Simulation summary

formula & space group & case & method & remark & result \\
\hline
a-SiO$_{2}$ (4.1 OH/nm²) & - & tetrakis(dimethylamido)hafnium adsorbed on a full inhibitor layer of bis(dimethylamino)dimethylsilane (bound by SiMe2(NMe2)2 + H* → SiC4H12N* + C2H7N; 2.1 per nm²), less one molecule per cell,, 1.45 nm² cell & transition-state theory on optB88-vdW//r2SCAN+rVV10 & not checked against measurements; one patch of a glass that a learned potential made; the reference layer relaxed to a lower form; the slab has a lower form; with estimated vibrations & Arrhenius activation energy of molecular desorption (250 °C) 1.01 eV; log10 of the rate constant of molecular desorption in s⁻¹ (150 °C) 7.0; log10 of the rate constant of molecular desorption in s⁻¹ (250 °C) 9.3; log10 of the rate constant of molecular desorption in s⁻¹ (350 °C) 10.9 \\
the gas-phase reaction SiCl3(CH2CH2CH3) + Si(NH2)3 → SiCl2(CH2CH2CH3) + SiCl(NH2)3 & - & second reactant: a molecular model of a K centre, which is a threefold Si with an unpaired electron; surface modeled: silicon nitride & ωB97X-D3(BJ) & - & activation entropy at 298 K and 1 bar (from separated reactants, doublet path) -191.2 J/(mol K); zero-point contribution to the activation enthalpy (from separated reactants, doublet path) 5.7 kJ/mol \\
first transition state in the aqueous oxidation of the Ge-Si bond of Ge(OSiH3)3-SiH3 (a cluster model of SiGe under its native oxide) by H2O2 & - & 3 further explicit waters, etchant at 1 mol/L, multistep oxidation; at this point: Si-O forms and H transfer & ωB97M-V/SMD//B3LYP-D4 & - & Ge-Si Wiberg bond order (bond to the leaving group) 0.84; intrinsic atomic orbital charge on the central Ge 1.23 e; intrinsic atomic orbital charge on the leaving Si 0.59 e \\
reaction SiH4* → SiH3* + H* on Si-terminated ZrSi2(021) (axes c < a < b) & - & - & harmonic transition-state theory on RPBE//rev-vdW-DF2 & DFT didn't follow the whole path & log10 of the backward rate constant in s⁻¹ (300 °C, per site at unit coverages) -0.2; log10 of the reaction probability per collision from the gas (300 °C) -6.7 \\
3C-SiC & - & silicon–carbon divacancy (V$_{\mathrm{Si}}$–V$_{\mathrm{C}}$), 3C polytype, charge -1, spin 1/2, about Cs symmetry, nucleus: Si with 4 C at 1.88 to 1.89 Å, 4.63 Å from the atom with the most spin, mean of 2 alike & DFT-HSE06 & the isotropic part lacks core polarization & principal ²⁹Si hyperfine value (smallest in size) -4.44 MHz; principal ²⁹Si hyperfine value (middle in size) -4.66 MHz; principal ²⁹Si hyperfine value (largest in size) -7.91 MHz \\
Rh$_{2}$Si & Pnma, No. 62 & Si on the Rh site (Si$_{\mathrm{Rh}}$), the 4c Rh site whose nearest neighbor is Si at 2.39 Å & LAK + defect scattering theory & not checked against measurements & residual resistivity in the dilute limit (averaged over directions) 64.9 μΩ cm per at.% \\
amorphous In-Ga-Zn oxide (In:Ga:Zn = 1:3:2) & - & Ga atom (bonded to 4 O; 3.98 Å from the defect) at interstitial H (charge +1; as a hydroxyl; nearest metals Ga at 2.3 Å, Zn at 2.4 Å, Zn at 2.7 Å, Zn at 2.7 Å and Ga at 3.2 Å) & DFT-r2SCAN & such values missed their lab check; a learned potential made the glass & quadrupole coupling C_Q of ⁷¹Ga 30.9 MHz; field-gradient asymmetry η 0.56 \\
F-doped ZnO (P63mc, 6.25% of O sites substituted, 2.6×10²¹ cm⁻³) & - & periodic array of neutral dopants, at the undoped r2SCAN lattice, no spin-orbit coupling & TASK on r2SCAN geometries & not checked against measurements & Fermi level above the conduction band edge (undoped host with as many electrons in rigid bands) 1.711 eV; density of states at the Fermi level (undoped host with as many electrons in rigid bands) 3.2e+21 per eV per cm³ \\
zincblende InP & - & Ti at an interstitial site (Ti$_{\mathrm{i}}$) & DD-RSH-CAM & a lower state may be missing; this method missed its lab check on levels & emission width at 300 K (electron capture at charge +3) 0.26 eV \\
low-density amorphous InGaZnO$_{4}$ (5.53 g/cm³) & - & O atom (bonded to 1 In, 1 Ga and 2 Zn at 1.86 to 2.25 Å), defect-free, quenched sample 6 & HSE06 on r2SCAN geometries & such values missed their lab check; a learned potential made the glass; the sign means little, as η is near 1 & quadrupole coupling C_Q of ¹⁷O 3.21 MHz \\
m-HfO$_{2}$ & - & Hf monovacancy (V$_{\mathrm{Hf}}$), charge -3, spin 1/2, about C1 symmetry, nucleus: Hf with 7 O at 1.95 to 2.28 Å, 4.65 Å from the atom with the most spin & PBEsol on HSE06 geometries & this charge is never the stable one & net spin on the atom (in its Voronoi cell) 0.001 electrons \\
fluorine substituting for oxygen in amorphous gallium zinc oxide with Ga:Zn = 2:1 & - & charge -1, as a fluoride ion, with two electrons trapped near it, with F bonded to Ga at 2.09 Å, Zn at 2.10 Å, Ga at 2.15 Å & DFT-r2SCAN & a learned potential made the glass & highest harmonic wavenumber of the defect's atoms, with the host held 322 cm-1; Bader charge of that F -0.81 e \\
Ti(0001) with 5.1 Cl per nm² on its terrace & - & etch step *TiCl + *Cl → TiCl2(g) (the Ti is an adatom, and takes Cl from the terrace), 1.19 nm² cell & r2SCAN+rVV10 & not checked against measurements; r2SCAN+rVV10's magnetism here may be an artefact; the open-shell product is less sure & reaction energy (to the separated products) 4.50 eV; desorption energy of the gaseous product 4.61 eV; desorption energy of the gaseous product (from its lowest adsorbed form found) 4.74 eV \\
reaction of InCl$_{3}$ with N$_{2}$H$_{4}$ to form In(NH$_{2}$NH)Cl$_{2}$ and HCl in the gas phase & - & - & PW6B95-D3(BJ)//ωB97X-D3(BJ) & - & reaction enthalpy at 298 K 94.7 kJ/mol \\
(001)-oriented ferroelectric PbTiO$_{3}$ film (P4mm) sandwiched between short-circuited cobalt-terminated CoAl(001) electrodes & - & 17 cation planes thick, ending in PbO, CsCl-type CoAl strained to fit the film, abrupt single-domain model, planes counted from the interface that the polarization points away from & r2SCAN+rVV10 & not checked against measurements & out-of-plane polar cation-anion offset in cation plane 7 0.41 Å; out-of-plane polar cation-anion offset in cation plane 8 0.31 Å; out-of-plane polar cation-anion offset in cation plane 9 0.41 Å; out-of-plane polar cation-anion offset in cation plane 10 0.31 Å; out-of-plane polar cation-anion offset in cation plane 11 0.41 Å; out-of-plane polar cation-anion offset in cation plane 12 0.31 Å \\
Cu & Fm$\bar{3}$m, No. 225 & Ti_Cu-B_i pair, 108-site supercell, 2.59 Å apart, sharing 3 host neighbours, B beside 6 Cu & DFT-r2SCAN & not checked against measurements; the lone B has another site of nearly the same energy & binding energy (positive if they attract) 0.267 eV \\
wurtzite ZnO containing 33.3 at.% beryllium relative to total cations & - & stress-free, one quasi-random Zn32Be16O48 cell & r2SCAN+rVV10 & - & density 5.262 g/cm³; effective polar phonon frequency (perpendicular to c) 459 cm-1; effective polar phonon frequency (along c) 437 cm-1 \\
the gas-phase dissociative ionization e⁻ + InCl(AsH3) → InCl + AsH3⁺ + 2 e⁻ & - & - & r2SCAN-D4//ωB97X-D3(BJ) & not checked against measurements & thermochemical threshold energy at 0 K 9.88 eV \\
Mo$_{2}$N & I4$_{1}$/amd, No. 141 & isolated [110] wire in vacuum, 0.55 nm in diameter,, 12 atoms per repeat, as Mo8N4, 300 K, current along the wire & DFT-r2SCAN & not checked against measurements; partly reconstructed from the ideal cut; magnetic here, unlike the bulk, perhaps spuriously; functionals differ widely on its moments; its moments gain little, and may vanish with more k-points; gapped, so only thermal carriers conduct and the value is very unsure & ballistic conductance 0.126 G₀; ballistic conductance per cross-sectional area 0.0410 ×10¹⁵ S/m²; ratio to the bulk's ballistic conductance per area 0.0454; ratio to the bulk's conductivity (at the same constant relaxation time) 0.0119 \\
gas-phase dissociative ionization e⁻ + Al(OMe)3 → Al(OMe)2 + OCH3⁺ (rearranged) + 2 e⁻ & - & - & ωB97M-V//ωB97X-D3(BJ) & not checked against measurements & thermochemical threshold energy at 0 K 12.10 eV \\
orthorhombic Hf$_{0.5}$Zr$_{0.5}$O$_{2}$(100)/amorphous SiO$_{2}$ stack & - & Zr atom (bonded to 7 O at 2.06 to 2.39 Å and 1 H at 2.15 Å; bonded to the added H; 6.1 Å into the orthorhombic Hf0.5Zr0.5O2 from the interface) at interstitial H (charge -1; 4.1 Å into the orthorhombic Hf0.5Zr0.5O2 from the interface) in a stack & r2SCAN ΔSCF on HSE06 geometries & atoms' shifts narrowly missed their lab check; one small model of the interface; the alloy is an ordered stand-in & core-level Zr 3d binding-energy shift (relative to the same atom without the defect) -0.13 eV \\
F on O's site in a stack of amorphous HfO2 and amorphous SiO2 between TiN(001) electrodes with 1.7 more O per nm² & - & 11.0 Å from the electrode's outer plane at interface 1 (with the amorphous HfO2) and 1.2 Å from the boundary between the oxides, in the amorphous HfO2, at a site bonded to 3 Hf, 8.6×10¹³ per cm² & DFT-r2SCAN & one site in one model & charge state at the electrode's Fermi level 1 e; number of Bader electrons that the electrode gains from the defect 0.39; Bader charge of the F atom -0.80 e; length of the F atom's shortest bond, to Hf 2.06 Å \\
m-ZrO$_{2}$($\bar{1}$11) hydroxylated with 4.5 bridging OH nm⁻² & - & reaction C5H7O2* + H2O → Hacac + OH* at a full inhibitor layer of acetylacetone (enol) (bound by Hacac + OH* → C5H7O2* + H2O; 3.0 per nm²), 1.33 nm² cell & HSE06-D3(BJ)//r2SCAN+rVV10 & r2SCAN+rVV10 missed its lab check on layers' densities and losses & activation barrier (from the adsorbed state) 1.57 eV; transition-state energy (relative to the separated reactants) 0.82 eV; reaction energy (from the separated reactants to the separated products) 0.99 eV \\
yttrium substituted on the hafnium site at the 180° domain wall on (010) in ferroelectric Pca2_1 HfO$_{2}$ & - & with the tetragonal pattern reversed and the polar layers in register, which is locally Pbca, charge -1, defect at (0, 0, 0) of the non-polar parent's cell, one defect per 53 Å² of wall & r2SCAN on r2SCAN+rVV10 geometries & not checked against measurements; uncorrected for its images' field, which can attract the wall & binding energy to the wall (positive if they attract) 0.044 eV; size of its energy difference between the two domains 0.002 eV \\